formula & symmetry & functional & result \\
\hline
Tl2Lu2CdTe5 & P3m1 & PBE & calculated minimum direct energy gap 1.34 eV \\
CsPbBr$_{3}$ & Cmcm, No. 63 & a fit to the RPA's screening (on r2SCAN's bands) & range-separation parameter 1.14 Å⁻¹ \\